DFT results

Task: estimate the r2SCAN-L result for NbNiCu<sub>2</sub> (No. 99).
Answer: calculated bandgap energy 0.00 eV

Q: What does TASK give for LiBiS2 (R-3m) (-0.75% biaxial strain in the (0001) plane)?
A: The calculated bandgap energy is 2.48 eV.

Task: estimate the WC result for La3In2 (Immm).
Answer: calculated bandgap energy 0.00 eV

Task: estimate the evGW@r2SCAN result for ordered In<sub>0.75</sub>Ga<sub>0.25</sub>P<sub>0.5</sub>As<sub>0.5</sub> (No. 38) (shear strain of +3.38% between the [100] and [010] directions).
Answer: calculated bandgap energy 0.81 eV

Q: What does HSE06 hybrid DFT give for TaRhPtZn (No. 119)?
A: The calculated bandgap energy is 0.00 eV.

Q: What does PBEsol+DMFT give for Zr<sub>2</sub>MoSi<sub>6</sub> (No. 21)?
A: The calculated bandgap energy is 0.00 eV.

Task: estimate the HSE06 hybrid DFT result for IrRhPt10 (C2/m) (+3% biaxial strain in the (001) plane).
Answer: calculated bandgap energy 0.00 eV

In experiments on CsYZnSe3 (Cmcm), the band gap is 2.29 eV (orthorhombic, single crystal, (001) face).
Task: estimate the r2SCAN50 result for CsYZnSe<sub>3</sub> (No. 63).
Answer: calculated bandgap energy 5.56 eV

Q: What does DFT (PBEsol) give for ZrSn2O6 (P-31m)?
A: The calculated bandgap energy is 3.14 eV.

Task: estimate the HSE06 hybrid DFT result for Sr<sub>2</sub>CaPd<sub>3</sub>Si<sub>6</sub> (No. 12).
Answer: calculated bandgap energy 0.00 eV

Q: What does HSE06 hybrid DFT give for SrCa<sub>2</sub>O<sub>3</sub> (No. 164) (under 6 GPa pressure)?
A: The calculated bandgap energy is 4.93 eV.

Task: estimate the HSE06 hybrid DFT result for Ni<sub>5</sub>GeSi (No. 123).
Answer: calculated bandgap energy 0.00 eV